an optimally tuned hybrid with spin-orbit coupling predicts that LaSbS$_{3}$ (P2$_{1}$/c, no. 14) has a calculated band gap E$_{g}$ of 2.52 eV.